Simulation summary

G0W0 from r²SCAN run on Ca₂BeGeSiO₇ (space group P2₁, #4) finished: computed G₀W₀ gap = 7.46 eV
G0W0 from r²SCAN run on Na₄Si₃B₃O₁₂Br (space group P4̄3n, #218) finished: computed G₀W₀ gap = 8.84 eV